## bixbyite indium oxide, indium-site silver, charge +1, spin 1/2, on the In site with 6 O at a mean 2.18 Å, about Ci symmetry, nucleus: In with 6 O at 2.11 to 2.22 Å, 3.84 Å from the atom with the most spin, mean of 2 alike
DD-PBE0 on HSE06 geometries results
e²Qq/h of ¹¹⁵In: -134 MHz
Voronoi atomic spin population ρ: 0.000 electrons